Calculated properties

We ran B3LYP-D4/C-PCM with no outer waters on [Zr(C5H7O2)(OH)3(H2O)] in water (distorted octahedral, singlet, ligand bound by 2 carbonyl O; ligand, in any protonation state: acetylacetonate) and found that its shortest bond length from Zr to the ligand's carbonyl O is 2.174 Å, its longest bond length from Zr to the ligand's carbonyl O is 2.181 Å, its minimum Zr–OH bond distance is 2.010 Å, its d_max(Zr–OH) is 2.015 Å and its Zr–OH2 bond length is 2.377 Å.